Simulation summary

| crystal | system | theory | result |
|---|---|---|---|
| gaseous WCl3Br | name: bromotrichlorotungsten | ωB97X-D3(BJ) | centre-to-ligand W–Cl distance 2.243 Å; W-Br internuclear distance 2.383 Å; ∠Br–W–Cl 109 degrees; Cl–W–Cl angle 110 degrees |
| gaseous WCl3Br⁻ | quartet, anion of: bromotrichlorotungsten | ωB97X-D3(BJ) | centre-to-ligand W–Cl distance 2.341 Å; W-Br internuclear distance 2.487 Å; narrowest Br–W–Cl angle 91 degrees; largest angle subtended at W by Br and Cl 120 degrees; minimum bond angle θ(Cl–W–Cl) 90 degrees; largest angle subtended at W by two Cl atoms 121 degrees |
| gas-phase ligand exchange WH2Cp2 + Al(CH3)2Cl → WHCp2Cl + AlH(CH3)2 | - | ωB97X-D3(BJ) | d(W–Cl) of the new bond in the first product 2.45 Å; first-product Mayer bond order for the newly created W–Cl bond 0.83; first product's Hirshfeld charge on tungsten 0.27 e; interatomic distance R(Al-H) of the newly created bond in the second product 1.59 Å; Mayer bond order of the second product's new aluminum–hydrogen bond 0.94; charge on the aluminum centre in the second product by Hirshfeld partitioning 0.55 e |
| gas-phase proton-transfer reaction WCl5 + HCOOH → W(HCOO)Cl4 + HCl | - | ωB97X-D3(BJ) | W–Cl bond distance (reacting bond, first reactant) 2.30 Å; Mayer bond order (MBO) of the reactive W–Cl bond in the first reactant 1.10; atomic charge of W in the first reactant from Hirshfeld population analysis 0.51 e; length of the reacting H–O bond in the second reactant 0.97 Å; Mayer bond order of the reacting H-O bond in the second reactant 0.95 |
| pre-reaction complex of the gas-phase insertion WCl5 + SiF2 → W(SiClF2)Cl4 | doublet spin state | ωB97X-D3(BJ) | W–Cl distance (bond broken in the reaction) 2.44 Å; Mayer bond order for the tungsten–chlorine bond that undergoes cleavage in the reaction 0.66; distance between the W and Si atoms that become bonded in the reaction 3.30 Å; Mayer bond index of the W-Si bond that the reaction creates 0.03; distance between the Si and Cl atoms that become bonded in the reaction 2.49 Å; Mayer bond index of the Si-Cl bond that the reaction creates 0.51 |
| the reactant complex of the gas-phase protolysis WOCl4 + (CH3)2NNH2 → WO(CH3N(CH3)NH)Cl3 + HCl | singlet | ωB97X-D3(BJ) | W–Cl distance (bond broken in the reaction) 2.31 Å; Mayer bond order for the tungsten–chlorine bond that undergoes cleavage in the reaction 1.06; H–N distance (bond broken in the reaction) 1.02 Å; Mayer bond order for the hydrogen–nitrogen bond that undergoes cleavage in the reaction 0.96; distance between the W and N atoms that become bonded in the reaction 2.44 Å; Mayer bond index of the W-N bond that the reaction creates 0.31 |
| gas-phase association complex of WCl5 and Si(OH)(NH2)3 preceding formation of W(OSi(NH2)3)Cl4 with loss of HCl | doublet; second reactant: a molecular model of a silanol on nitride; surface modeled: silicon nitride | ωB97X-D3(BJ) | W–Cl distance (bond broken in the reaction) 2.35 Å; Mayer bond order for the tungsten–chlorine bond that undergoes cleavage in the reaction 0.98; H–O distance (bond broken in the reaction) 0.97 Å; Mayer bond order for the hydrogen–oxygen bond that undergoes cleavage in the reaction 0.91; distance between the W and O atoms that become bonded in the reaction 3.89 Å; Mayer bond index of the W-O bond that the reaction creates 0.00 |
| activated complex through which WOCl4 and AlH3 exchange ligands in the gas phase to form WH(O)Cl3 and AlH2Cl | reaction step 2 of 2 on the singlet potential energy surface | ωB97X-V | W–Cl distance (bond broken in the reaction) 2.61 Å; Mayer bond order for the tungsten–chlorine bond that undergoes cleavage in the reaction 0.45; Al–H distance (bond broken in the reaction) 1.92 Å; Mayer bond order for the aluminum–hydrogen bond that undergoes cleavage in the reaction 0.23; distance between the W and H atoms that become bonded in the reaction 1.76 Å; Mayer bond index of the W-H bond that the reaction creates 0.67 |
| reactant-side complex (gas-phase ligand exchange, WO2Cl2 + BH3 → WH(O)2Cl + BH2Cl) | in the singlet electronic state | ωB97X-D3(BJ) | W–Cl distance (bond broken in the reaction) 2.28 Å; Mayer bond order for the tungsten–chlorine bond that undergoes cleavage in the reaction 1.12; B–H distance (bond broken in the reaction) 1.39 Å; Mayer bond order for the boron–hydrogen bond that undergoes cleavage in the reaction 0.42; distance between the W and H atoms that become bonded in the reaction 1.84 Å; Mayer bond index of the W-H bond that the reaction creates 0.52 |
| silylation channel of the gas-phase WCl5 + SiH2Cl2 reaction leading to W(SiHCl2)Cl4 + HCl | - | ωB97X-D3(BJ) | W–Cl bond distance (reacting bond, first reactant) 2.30 Å; Mayer bond order (MBO) of the reactive W–Cl bond in the first reactant 1.10; atomic charge of W in the first reactant from Hirshfeld population analysis 0.51 e; length of the reacting H–Si bond in the second reactant 1.47 Å; Mayer bond order of the reacting H-Si bond in the second reactant 0.94 |
| activated complex through which WCl6 and Al(CH3)3 exchange ligands in the gas phase to form W(CH3)Cl5 and Al(CH3)2Cl | singlet-state reaction | ωB97X-D3(BJ) | bond-breaking W···Cl distance 2.46 Å; order of the breaking tungsten-chlorine bond from Mayer analysis 0.69; bond-breaking Al···C distance 2.02 Å; order of the breaking aluminum-carbon bond from Mayer analysis 0.77; d(W–C) of the forming bond 3.05 Å; Mayer bond index for the forming W-C bond 0.36 |